DFT results

crystal & system & method & remark & result \\
\hline
oxygen interstitial (O_i) in the vicinity of the monolayer MoS2/a-Al2O3 interface & 5.5 Å into the amorphous Al2O3 from interface 1, bonded to 2 Al + 1 O at charge +1, bonded to 3 Al at charge -2 & r²SCAN+rVV10 & one site in one model; one charge is only metastable; the glass itself may hold the carrier; the same calculation in HSE06 missed its lab check & (+1/0) charge transition level above the VBM of monolayer MoS2 -0.18 eV \\
Hf on Mo's site near the interface of amorphous HfO2 on monolayer MoS2 & 3.0 Å into the monolayer MoS2 from interface 2, at a site bonded to 6 S & HSE06+D3(BJ) & one site in one model & (-1/-2) charge transition level above the VBM of monolayer MoS2 1.16 eV; (-1/-2) transition level below the conduction band minimum of monolayer MoS2 0.96 eV; (-1/-2) charge transition level above the a-HfO2 VBM 2.08 eV; depth of the (-1/-2) defect level below the conduction band edge of amorphous HfO2 3.48 eV \\